Calculated properties

| formula | space group | case | theory | remark | result |
|---|---|---|---|---|---|
| Ba(BF4)2 | C2/m | electrons | r2SCAN + SOC | - | peak thermoelectric power factor per relaxation time at 300 K 4.4 ×10¹⁰ W/(m K² s); peak thermoelectric power factor per relaxation time at 600 K 13 ×10¹⁰ W/(m K² s); peak thermoelectric power factor per relaxation time at 900 K 23 ×10¹⁰ W/(m K² s) |
| monoclinic Sc3YS6 | P2_1/m | - | DFT (r2SCAN) | - | rms vibrational amplitude of S in the a direction at 298 K 0.084 Å; u_rms(S) along b at 298 K 0.082 Å; rms thermal displacement of S atoms parallel to c at 298 K 0.083 Å |
| beta-LiAl | Fd-3m | electrons | r2SCAN + SOC | The undoped crystal's own electrons and holes change the coefficient by 10 μV/K or more up to 10²¹ per cm³ at 300 K, up to 10²¹ at 600 K and up to 10²¹ at 900 K, and the second set's often at heavier doping and lower temperature too. Those values hang on the overlap, and on giving electrons and holes the same relaxation time. r2SCAN can close a real gap. HSE06 gives these bands no gap | absolute Seebeck coefficient S(T = 300 K) at doping level N = 1e+18 cm⁻³ -17 μV K⁻¹; absolute Seebeck coefficient S(T = 300 K) at doping level N = 1e+19 cm⁻³ -17 μV K⁻¹; absolute Seebeck coefficient S(T = 300 K) at doping level N = 1e+20 cm⁻³ -18 μV K⁻¹; absolute Seebeck coefficient S(T = 300 K) at doping level N = 1e+21 cm⁻³ -24 μV K⁻¹ |
| orthorhombic NaAl(CO3)(OH)2 (sodium aluminum carbonate hydroxide) | Imma | at T = 300 K | DFT (r2SCAN) | - | κ_lat 3.6 W/m-K; κ_lat without phonon-isotope scattering 3.6 W/m-K; lattice contribution to the thermal conductivity with 100 nm grains 3.1 W/m-K; lattice component of thermal diffusivity 1.5 mm²/s; C_V per unit volume 2.36 MJ/(m³ K); heat-capacity-weighted anharmonic phonon linewidth as a percentage of frequency 3.1 |
| Mg3CdTe4 | P-43m | holes | HSE06 + SOC | - | peak thermoelectric power factor per relaxation time at 300 K 7.6 ×10¹⁰ W/(m K² s); peak thermoelectric power factor per relaxation time at 600 K 22 ×10¹⁰ W/(m K² s); peak thermoelectric power factor per relaxation time at 900 K 41 ×10¹⁰ W/(m K² s) |
| monoclinic Ge2TeSe | Pm | - | r2SCAN + SOC | The undoped crystal's own electrons and holes change the coefficient by 10 μV/K or more up to 10¹⁸ per cm³ at 300 K, up to 10¹⁹ at 600 K and up to 10²⁰ at 900 K, and the second set's often at heavier doping and lower temperature too. Those values hang on the gap, and on giving electrons and holes the same relaxation time. r2SCAN usually makes a gap too narrow. HSE06 gives these bands a gap of 0.11 eV | intrinsic carrier concentration at 300 K 1.1e+18 per cm³; intrinsic carrier concentration at 600 K 7.4e+18 per cm³; intrinsic carrier concentration at 900 K 2.4e+19 per cm³ |
| tetragonal SmVO4 (samarium vanadate) | I4_1/amd | free carriers (electrons) | hybrid DFT (HSE06) | - | absolute Seebeck coefficient S(T = 300 K) at doping level N = 1e+18 cm⁻³ -502 μV K⁻¹; absolute Seebeck coefficient S(T = 300 K) at doping level N = 1e+19 cm⁻³ -306 μV K⁻¹; absolute Seebeck coefficient S(T = 300 K) at doping level N = 1e+20 cm⁻³ -130 μV K⁻¹; absolute Seebeck coefficient S(T = 300 K) at doping level N = 1e+21 cm⁻³ -34 μV K⁻¹ |
| monoclinic Nb2Ca4O9 | P2_1/c | - | DFT (r2SCAN) | - | high-frequency dielectric constant ε_∞ 4.22; phonon contribution to the static permittivity 31.6; refr. index 2.05; birefringence 0.054; reflectivity below the band gap 0.119; electronic polarizability volume 23.7 Å³ per formula unit |
| monoclinic DyLiO2 | P2_1/c | - | hybrid DFT (HSE06) | - | high-frequency dielectric constant ε_∞ 3.33; refr. index 1.83; birefringence 0.026; reflectivity below the band gap 0.085; electronic polarizability volume 5.40 Å³ per formula unit |
| orthorhombic PON (phosphorus oxynitride) | I2_12_12_1 | - | DFT (r2SCAN) | signs depend on the cell's orientation | piezoelectric modulus d14 -1.2 pC/N; piezoelectric modulus d25 -2.1 pC/N; piezoelectric modulus d36 -8.0 pC/N |
| alpha-hafnium oxide phosphate | - | - | DFT (r2SCAN) | - | convex hull distance ΔE_hull 0.0 meV atom⁻¹; E_coh per atom 6.59 eV per atom; theoretical density 5.51 g/cm3; formation energy per atom including spin-orbit coupling -3.118 eV per atom |
| orthorhombic AuBaSeF | Cmme | - | DFT (r2SCAN) | - | average static dielectric constant 11.0; mean energy ⟨ħω⟩ of the polar phonon modes 24 meV; ⟨ħω_ph⟩ 16 meV |